DFT results

Formula; Symmetry; Case; Method; Remark; Result
SiAsS; -; neutral arsenic-on-sulfur antisite defect in a sheet, 36-atom supercell, elemental reference states; PBEsol; -; formation energy E_f 2.05 eV
NbFe2Te3; P21/m; sheet, 2 layers; rVV10; -; "mean NN distance 2.626 angstrom; z_max − z_min of the atomic positions 11.25 angstrom; mean layer spacing 7.174 angstrom"
BaCaMnTe3; Cmcm; -; WC; not the ground state; highest spin magnetic moment among all atomic sites 4.339 Bohr magnetons
Rh3CoNi12; P4/mmm; -; AM05; -; "D(E) averaged from about 0.4 eV below to about 0.4 eV above E_F 1.591 states/eV per atom; spin polarization around the Fermi energy -44.78 %; highest spin magnetic moment among all atomic sites 1.787 Bohr magnetons"
FePtCo2Mn8; Pm; -; HSE06; doubtful: the cell isn't fully relaxed; "D(E) averaged from about 0.4 eV below to about 0.4 eV above E_F 0.323 states/eV per atom; spin polarization around the Fermi energy -22.40 %; highest spin magnetic moment among all atomic sites 4.229 Bohr magnetons"
ZrHfCSi; P4/mmm; (110) face, thickness t = 7.5 Å; PBEsol; -; E_vac − E_F 4.69 eV
PdNiNb4S8; P-1; -; GFN1-xTB (tight binding); -; "D(E) averaged from about 0.4 eV below to about 0.4 eV above E_F 0.964 states/eV per atom; ΔH_mix relative to Nb2PdS4 (C2/m) and Nb2NiS4 (C2/m) 0.293 meV/atom"
GaIn4NAs4; I-4; (100) face, thickness t = 4.5 Å; r2SCAN; -; calculated min. direct gap 0.768 eV